Computed values

When Si2Zr (space group No. 63) (pressurized to 3 GPa) is calculated with r²SCAN (remark: without LO-TO splitting), the maximum zone-center phonon frequency (no LO-TO splitting) is 465 cm^-1.

We ran HSE06 on AuNiY (space group No. 74) (remark: without LO-TO splitting) and found that its maximum zone-center phonon frequency (no LO-TO splitting) is 240 cm^-1.

We ran optPBE-vdW on stannite-type Cu2HgS4Sn (-2.4% [100] uniaxial strain) (remark: without LO-TO splitting) and found that its maximum zone-center phonon frequency (no LO-TO splitting) is 316 cm^-1.

We ran MACE-MPA-0 (machine-learned potential) on ordered Mg0.2Cd0.8O (space group No. 82) (ε = -2.25% along [001], all other strain components zero) (remark: without LO-TO splitting) and found that its maximum zone-center phonon frequency (no LO-TO splitting) is 496 cm^-1.

When Mn2AlGe (space group I4mm) is calculated with PET-OMat-S (machine-learned potential) (remark: without LO-TO splitting), the maximum zone-center phonon frequency (no LO-TO splitting) is 384 cm^-1.

When RhCoPd2As2 (space group P-4m2) is calculated with PET-OMat-S (machine-learned potential) (remark: without LO-TO splitting), the maximum zone-center phonon frequency (no LO-TO splitting) is 278 cm^-1.

When beta1-AlCu3 is calculated with BLYP (remark: without LO-TO splitting), the maximum zone-center phonon frequency (no LO-TO splitting) is 260 cm^-1.

We ran PBEsol on Cd2MgO7Zn4 (space group No. 8) (-0.5% biaxial strain parallel to (001)) (remark: without LO-TO splitting) and found that its maximum zone-center phonon frequency (no LO-TO splitting) is 527 cm^-1.